First-principles data

At the transition-state theory on r2SCAN+rVV10 level, the reaction Si-O + HCl → Si-Cl + H-O of one molecule with one Si-O bond in non-crystalline La2Si2O7 (reaction at Si in 4-fold O coordination, cleaving a representative 1.69 Å bond to O that is linked to 2 Si and 1 La at 90° and 135° to the cleaved bond) (remark: not checked against measurements; a learned potential made the glass; other bonds change too; the highest of 3 saddles; includes the molecule's move from another atom, where it may react more easily; leaves out any barrier to the bond's final parting; no tunnelling or back reaction) shows a log10 of the prefactor in s⁻¹ (including the zero-point term, 25 °C) of 13.0, a log10 of the prefactor in s⁻¹ (including the zero-point term, 400 °C) of 13.1 and a log10 of the prefactor in s⁻¹ (including the zero-point term, 900 °C) of 13.2.